DFT results

When InAl3Sb4 (indium aluminum antimonide) (space group Pmc21) is calculated with r2SCAN, the shear elastic modulus is 29 GPa and the E is 74 GPa.

We ran r2SCAN on Li6MgTe4 (space group P-4m2) and found that its shear elastic modulus is 18 GPa and its E is 45 GPa.

When Cs4ICl3 (space group P4/mmm) is calculated with r²SCAN+rVV10, the shear elastic modulus is 11 GPa and the E is 28 GPa.

When the Pt-Hg-Al compound Pt5Hg2Al (space group P4/mmm) is calculated with r2SCAN, the shear elastic modulus is 45 GPa and the E is 126 GPa.

When Co4AlGe3 (space group R3) is calculated with r2SCAN, the shear elastic modulus is 97 GPa and the E is 246 GPa.

When CaCdSe2 (calcium cadmium selenide) (space group P3m1) is calculated with r²SCAN+rVV10, the shear elastic modulus is 12 GPa and the E is 34 GPa.

When La2CuN2 (lanthanum copper nitride) (space group I4/mmm) is calculated with r2SCAN, the shear elastic modulus is 60 GPa and the E is 153 GPa.

When Ca4Ta2O9 (space group P21/c) is calculated with r2SCAN, the shear elastic modulus is 77 GPa and the E is 195 GPa.

When Ba4Sc3TcO12 (barium scandium technetium oxide) (space group Cmmm) is calculated with r2SCAN, the shear elastic modulus is 81 GPa and the E is 200 GPa.

When KSr2Ca2N2ClF2 (space group R3m) is calculated with r2SCAN, the shear elastic modulus is 33 GPa and the E is 84 GPa.

We ran r2SCAN on BaMg4Si2 (barium magnesium silicide) (space group P42/mnm) and found that its shear elastic modulus is 33 GPa and its E is 81 GPa.

We ran r²SCAN+rVV10 on Mg34SiTe36 (space group Pm) and found that its shear elastic modulus is 13 GPa and its E is 34 GPa.

When Ti3Os5Ge2 (titanium osmium germanide) (space group R-3m) is calculated with r2SCAN, the shear elastic modulus is 141 GPa and the E is 361 GPa.

We ran r2SCAN on Mn6Zn2BN (space group Fm-3m) and found that its shear elastic modulus is 82 GPa and its E is 195 GPa.

We ran r²SCAN+rVV10 on the Ru-In compound Ru2In3 (space group I4/mmm) and found that its shear elastic modulus is 60 GPa and its E is 158 GPa.

When LiPtRhO4 (lithium platinum rhodium oxide) (space group Imma) is calculated with r2SCAN, the shear elastic modulus is 55 GPa and the E is 144 GPa.

We ran r2SCAN on Hf2Si3As (space group Cmcm) and found that its shear elastic modulus is 95 GPa and its E is 231 GPa.

We ran r2SCAN on Lu2MgPtO6 (lutetium magnesium platinum oxide) (space group P21/c) and found that its shear elastic modulus is 79 GPa and its E is 207 GPa.

We ran r²SCAN+rVV10 on Li2PbTeO6 (space group C2) and found that its shear elastic modulus is 36.7 GPa and its E is 95.8 GPa.

We ran r2SCAN on TaS2Br2 (space group C2/m) and found that its shear elastic modulus is 11 GPa and its E is 28 GPa.

When Ni5B3 (space group I4/mcm) is calculated with r2SCAN, the shear elastic modulus is 98 GPa and the E is 262 GPa.

We ran r2SCAN on ZrOs2Si2 (space group I4/mmm) and found that its shear elastic modulus is 93 GPa and its E is 244 GPa.

When AgBeGaTe3 (space group P212121) is calculated with r²SCAN+rVV10, the shear elastic modulus is 19 GPa and the E is 49 GPa.

We ran r2SCAN on Nb14S5 (space group Pnma) and found that its shear elastic modulus is 88 GPa and its E is 230 GPa.